Calculated properties

Compound; Symmetry; experiment; Functional; Cohesive energy [eV per atom]
rocksalt CrN; Fm-3m, No. 225; cohesive energy 5.14 eV per atom (NaCl type); DFT-r2SCAN; 5.00